{"compound": "monoclinic Sn3GeO4", "space_group": "Cm", "method": "MACE-MPA-0 (machine-learned potential)", "remark": "doubtful: it includes the strain energy of another functional's geometry", "formation energy [eV per atom]": -1.25}
{"compound": "CuGaSTe", "space_group": "Amm2", "method": "PET-MAD-S 1.6 (machine-learned potential)", "formation energy [eV per atom]": -0.42}
{"compound": "monoclinic InScYN3", "space_group": "C2/m", "system": "ordered C2/m structure with 71% unlike-atom pairs", "method": "rSCAN", "remark": "doubtful: it includes the strain energy of another functional's geometry", "formation energy [eV per atom]": -1.34}
{"compound": "trigonal Ga2In2Se3Te", "space_group": "P3m1", "method": "PBE+D3(BJ)", "formation energy [eV per atom]": -0.44}
{"compound": "cubic WV3C4", "space_group": "Pm-3m", "method": "GGA-PBEsol", "formation energy [eV per atom]": -0.38}
{"compound": "Pt2Ni2GeSi3", "space_group": "Pm", "method": "GGA-PBEsol", "formation energy [eV per atom]": -0.57}
{"compound": "Ta7TiC8", "space_group": "Pmmm", "method": "PET-OMat-S (machine-learned potential)", "formation energy [eV per atom]": -0.69}
{"compound": "CaAg4Cd2Sn", "space_group": "R-3m", "method": "LDA", "formation energy [eV per atom]": -0.13}
{"compound": "orthorhombic TiNbO4", "space_group": "Cmmm", "method": "r²SCAN", "formation energy [eV per atom]": -3.04}
{"compound": "trigonal Ti2CN", "space_group": "P3m1", "method": "LAK", "remark": "doubtful: it includes the strain energy of another functional's geometry", "formation energy [eV per atom]": -1.41}
{"compound": "rhombohedral FeBi2LaO6", "space_group": "R3", "method": "GGA-PBE", "formation energy [eV per atom]": -1.69}
{"compound": "cubic HgAuPd2", "space_group": "Fm-3m", "method": "GGA-PBEsol", "remark": "doubtful: it includes the strain energy of another functional's geometry", "formation energy [eV per atom]": -0.18}
{"compound": "monoclinic Co3PtGe4", "space_group": "Pm", "method": "GGA-PBE", "formation energy [eV per atom]": -0.21}
{"compound": "hexagonal Si3C2Ge", "space_group": "P6_3mc", "method": "rev-vdW-DF2", "formation energy [eV per atom]": 0.13}
{"compound": "tetragonal AgBaTeF", "space_group": "P4/nmm", "method": "LDA", "formation energy [eV per atom]": -2.09}
{"compound": "cubic Zn4TeO7", "space_group": "F-43m", "method": "PBEsol+D3", "remark": "doubtful: it includes the strain energy of another functional's geometry", "formation energy [eV per atom]": -1.28}
{"compound": "Ba3CrNiO6", "space_group": "R-3c", "method": "PBE+U", "formation energy [eV per atom]": -2.45}
{"compound": "hexagonal PbNb6Ge", "space_group": "P-6m2", "method": "LDA", "remark": "doubtful: it includes the strain energy of another functional's geometry", "formation energy [eV per atom]": 0.03}
{"compound": "orthorhombic PdCoB", "space_group": "Ima2", "method": "MACE-MPA-0 (machine-learned potential)", "formation energy [eV per atom]": -0.07}
{"compound": "AlPN2", "space_group": "P-6m2", "method": "PET-OMAD-S (machine-learned potential)", "remark": "doubtful: it includes the strain energy of another functional's geometry", "formation energy [eV per atom]": -0.09}
{"compound": "orthorhombic Pb2AuGe2", "space_group": "Aea2", "method": "RPBE", "remark": "doubtful: it includes the strain energy of another functional's geometry", "formation energy [eV per atom]": 0.06}
{"compound": "trigonal RuZrN2", "space_group": "P-3m1", "method": "PET-OMat-S (machine-learned potential)", "formation energy [eV per atom]": -0.46}
{"compound": "Hg3S2Se", "space_group": "Imm2", "method": "revPBE+D3", "formation energy [eV per atom]": -0.25}
{"compound": "orthorhombic GaRhHf2", "space_group": "Pmmm", "method": "r²SCAN", "remark": "doubtful: it includes the strain energy of another functional's geometry", "formation energy [eV per atom]": -0.62}
{"compound": "monoclinic TeSe", "space_group": "C2", "system": "ordered C2 structure with 100% unlike-atom pairs", "method": "GGA-PBE", "remark": "doubtful: it includes the strain energy of another functional's geometry", "formation energy [eV per atom]": 0.01}
{"compound": "orthorhombic ZrHfGe2O8", "space_group": "Pmm2", "method": "LDA", "remark": "doubtful: it includes the strain energy of another functional's geometry", "formation energy [eV per atom]": -2.70}
{"compound": "monoclinic HfWO4", "space_group": "P2/c", "method": "r²SCAN", "remark": "doubtful: it includes the strain energy of another functional's geometry", "formation energy [eV per atom]": -2.81}
{"compound": "monoclinic AlGaYN3", "space_group": "Cm", "system": "ordered Cm structure with 29% unlike-atom pairs", "method": "WC", "remark": "doubtful: it includes the strain energy of another functional's geometry", "formation energy [eV per atom]": -1.16}
{"compound": "TiTaMo2", "space_group": "Pmmm", "method": "LDA", "formation energy [eV per atom]": -0.09}
{"compound": "monoclinic FeCrBr4", "space_group": "Cm", "method": "vdW-DF2", "formation energy [eV per atom]": -0.98}
{"compound": "monoclinic CdP4 (cadmium tetraphosphide)", "space_group": "P2_1/c", "method": "PET-MAD-S 1.6 (machine-learned potential)", "formation energy [eV per atom]": -0.13}
{"compound": "monoclinic Ta2ScLuO8", "space_group": "P2", "method": "GGA-PBEsol", "formation energy [eV per atom]": -3.34}